First-principles data

Q: What does rev-vdW-DF2 give for the Ir_Rh defect in H₄Li₃Rh in No. 63 (1 in 8)?
A: The calculated largest gap near EF is 0.328 eV and the calculated electronic gap between occupied and empty levels is 0.328 eV.

Task: estimate the r²SCAN result for InPoRb(110) surface in No. 63 (8.9 Å film).
Answer: ionization potential (IP) 4.18 eV

Task: estimate the TPSS result for N substituting for C (site 8 of 8) in HfTiC2 in R3m (12.5% N).
Answer: near-Fermi-level density of states (DOS, window half-width ≈ 0.4 eV) 0.178 states/eV per atom

Q: What does LDA give for the F_B defect in CuAl2-type dichromium boride (1 in 8) (remark: doubtful: it includes the strain energy of another functional's geometry)?
A: The energy of substitution is 3.16 eV.

Task: estimate the GGA-PBEsol result for Ir₄ScY₃(110) surface in No. 123 (9.3 Å film).
Answer: surface energy γ 1.67 J/m2

Task: estimate the N12 result for BiO₆Pb₂Sc(010) surface in No. 14 (11.7 Å film) (remark: doubtful: it includes the strain energy of another functional's geometry).
Answer: surface energy γ 0.79 J/m2

Q: What does HSE give for the neutral Va_O defect (next to 3 Mn) in Mn₃O₇Zn in No. 148 (44-atom cell) (remark: not the ground state; doubtful)?
A: The calculated largest gap near EF is 1.827 eV.

Task: estimate the GGA-PBEsol result for Ag substituting for Ni (site 3 of 5) in HfNi12Al3 in P4/mmm (2.08% Ag).
Answer: lattice parameter a 3.593 angstrom, lattice constant c 14.12 angstrom, average bond length at the dopant site (12 nearest neighbors) 2.577 angstrom and ΔV/V (per-atom volumes) 0.916 %

Task: estimate the PET-OMat-S (machine-learned potential) result for In₅P₂S₃Sb in No. 25.
Answer: polycrystalline shear wave velocity 1.840 km/s and θD from elastic constants 197.9 K

Task: estimate the HISS result for AlCo₂Zr₂(010) surface in No. 71 (10.4 Å film).
Answer: work function Φ 3.76 eV

Task: estimate the MACE-MPA-0 (machine-learned potential) result for FeSn₄ in No. 124.
Answer: stiffness matrix element C44 18.24 GPa, Voigt-Reuss-Hill Poisson ratio ν_VRH 0.360, vL (polycrystal) 2.754 km/s, polycrystalline shear wave velocity 1.290 km/s and θD from elastic constants 151.0 K

Q: What does r²SCAN give for a two-dimensional structure of Mo₃Se₈Ta in No. 6 (2 layers)?
A: The calculated band gap is 0.00 eV.

Task: estimate the r²SCAN+SOC result for Si₂Ti₂W(100) surface in No. 127 (9.7 Å film).
Answer: near-Fermi-level density of states (DOS, window half-width ≈ 0.2 eV) 0.691 states/eV per atom

Task: estimate the LDA result for monoclinic ruthenium tetraphosphide(010) surface (4.7 Å film) (remark: doubtful: it includes the strain energy of another functional's geometry).
Answer: surface energy γ 1.73 J/m2

Q: What does r²SCAN give for the neutral Fe_Pt defect (site 1 of 4) in Fe₂Pt₉Zn in No. 123 (48-atom cell)?
A: The near-Fermi-level density of states (DOS, window half-width ≈ 0.4 eV) is 0.644 states/eV per atom, the spin polarization P close to the Fermi level is -6.11 %, the total spin moment ms of the cell is 42.01 μB and the maximum atom-resolved spin moment is 3.585 μB.

Task: estimate the revTPSS result for the Nb_Ta defect in PdSe₆Ta₂ in No. 12 (1 in 6) (remark: doubtful: it includes the strain energy of another functional's geometry).
Answer: energy of substitution -0.16 eV

Q: What does r²SCAN give for the Cr_Mn defect in Ge₂MnVZr₂ in No. 115 (1 in 4) (remark: doubtful)?
A: The near-Fermi-level density of states (DOS, window half-width ≈ 0.4 eV) is 0.470 states/eV per atom, the spin polarization P close to the Fermi level is -1.41 %, the total spin moment ms of the cell is 4.586 μB and the maximum atom-resolved spin moment is 3.489 μB.

Task: estimate the EV93 result for the (0001) surface of Mo2Ru5 in R-3m (15.5 Å film).
Answer: near-Fermi-level density of states (DOS, window half-width ≈ 0.2 eV) 1.149 states/eV per atom

Task: estimate the TASK result for CuAl2-type Ta2Ni in I4/mcm.
Answer: near-Fermi-level density of states (DOS, window half-width ≈ 0.4 eV) 0.785 states/eV per atom

Task: estimate the PET-OMat-S (machine-learned potential) result for the neutral Va_Ti defect (site 1 of 2) in CMoTi in No. 160 (24-atom cell, from the pure elements).
Answer: formation energy E_f 4.09 eV

Q: What does HSE give for Ni6AgS8 in R-3?
A: The near-Fermi-level density of states (DOS, window half-width ≈ 0.4 eV) is 0.407 states/eV per atom.

Q: What does HSE give for the (100) face of ZnTiO₃ (zinc metatitanate) in No. 2 (9.9 Å film)?
A: The calculated lowest direct bandgap is 5.055 eV.
As measured, bulk ZnTiO3 (R-3) has a band gap of 3.1 eV.

Q: What does HISS give for La₅NS₄(11-20) surface in No. 166 (4.0 Å film) (remark: doubtful: it includes the strain energy of another functional's geometry)?
A: The surface energy γ is 1.00 J/m2.

Q: What does revPBE0 give for the C_Zn defect (site 2 of 2) in 4H-zinc monosulfide (1 in 16)?
A: The calculated largest gap near EF is 2.484 eV and the calculated electronic gap between occupied and empty levels is 2.484 eV.
When undoped ZnS (4H, P63mc) is measured, the band gap is 3.85 eV.

Q: What does r²SCAN+D3(BJ)-ATM+SOC give for Cu substituting for Cd in CdInSbS in R3m (1 in 7) (remark: doubtful)?
A: The energy of substitution is 1.17 eV.

Task: estimate the mTASK result for the (110) surface of TiTa2NbC4 in P4/mmm (11.0 Å film).
Answer: near-Fermi-level density of states (DOS, window half-width ≈ 0.2 eV) 0.345 states/eV per atom

Task: estimate the r²SCAN result for Zr substituting for Ta in ScTaFe4 in F-43m (1 in 4).
Answer: near-Fermi-level density of states (DOS, window half-width ≈ 0.4 eV) 0.515 states/eV per atom, spin polarization P close to the Fermi level 5.71 %, total spin moment ms of the cell 28.8 μB and maximum atom-resolved spin moment 2.459 μB

Task: estimate the HSE result for a neutral Br-on-Cl antisite in SrClBr in P4/nmm (24-atom cell, from the pure elements) (remark: doubtful: it includes the strain energy of another functional's geometry).
Answer: formation energy E_f 0.46 eV

Q: What does r²SCAN give for the Ta_Cd defect in monteponite (cadmium monoxide) (1 in 16)?
A: The lattice parameter a is 4.750 angstrom, the average bond length at the dopant site (6 nearest neighbors) is 2.020 angstrom and the ΔV/V (per-atom volumes) is 2.865 %.

Task: estimate the PET-OMat-S (machine-learned potential) result for CuLa₂Mg₄Pt in No. 38.
Answer: bulk modulus B0 53 GPa

Q: What does HSE03 give for Ga₄Mn₅Zn(101) surface in No. 123 (7.9 Å film)?
A: The near-Fermi-level density of states (DOS, window half-width ≈ 0.2 eV) is 0.393 states/eV per atom, the spin polarization P close to the Fermi level is -14.43 % and the maximum atom-resolved spin moment is 4.359 μB.

Q: What does MACE-MPA-0 (machine-learned potential) give for a neutral Sn-on-Se antisite (next to 2 In and 2 Sn) in In3Sn3Se8 in R-3m (28-atom cell, from the pure elements)?
A: The formation energy E_f is 0.35 eV.